crystal, symmetry, functional, result
triclinic KHTeO3, "P1, no. 1", "r2SCAN+rVV10, an upper bound", potential well depth ΔE of the polar state -2.6 meV atom⁻¹
orthorhombic GeF2 (germanium difluoride), "P2_12_12_1, no. 19", "r2SCAN, an upper bound", potential well depth ΔE of the polar state 0.0 meV atom⁻¹; ferroelectric switching barrier 0.0 meV atom⁻¹
tetragonal H2O2 (hydrogen peroxide), "P4_12_12, no. 92", r2SCAN+D4, potential well depth ΔE of the polar state 0.0 meV atom⁻¹; ferroelectric switching barrier 0.0 meV atom⁻¹
beta-oxalic acid (C2H2O4), -, r2SCAN+D4, potential well depth ΔE of the polar state 0.0 meV atom⁻¹; ferroelectric switching barrier 0.0 meV atom⁻¹
VO2(OH), Cc, r2SCAN+D4, potential well depth ΔE of the polar state 92.5 meV atom⁻¹; ferroelectric switching barrier 92.5 meV atom⁻¹
monoclinic Sn3F8 (tritin octafluoride), "P2_1/c, no. 14", "rev-vdW-DF2, an upper bound", potential well depth ΔE of the polar state 0.0 meV atom⁻¹; ferroelectric switching barrier 0.0 meV atom⁻¹